Within RPBE on rescaled rev-vdW-DF2 geometries, an atomic O adlayer on the Al/Co-terminated CoAl(110) surface (4.4 O atoms/nm²) (remark: the same calculation in rev-vdW-DF2 missed its lab check on pure metals) is found to have a ⟨E_ads⟩ per O, reference H2O(g) − H2(g), negative if exothermic of -0.65 eV. Within r2SCAN+rVV10 on rescaled rev-vdW-DF2 geometries, stepped Rh(211) with an adsorbed layer of atomic O (5.6 O atoms/nm²) (remark: the same calculation in rev-vdW-DF2 missed its lab check on pure metals; the slab may have a lower magnetic state) is found to have a ⟨E_ads⟩ per O, reference H2O(g) − H2(g), negative if exothermic of 0.26 eV.